{"formula": "a Ga vacancy with added H near the interface of amorphous SiO2 on β-Ga2O3(-201)", "case": "2.5 Å into the β-Ga2O3 from interface 1", "xc": "HSE06 hybrid DFT", "remark": "one site in one model; includes a wider rearrangement of the stack; not checked against measurements", "binding energy (positive if bound) relative to interstitial H 5.2 Å into the β-Ga2O3 (Fermi level at the VBM of β-Ga2O3) [eV]": -1.07, "binding energy (positive if bound) relative to interstitial H 5.2 Å into the β-Ga2O3 (Fermi level at mid-gap of β-Ga2O3) [eV]": 0.29}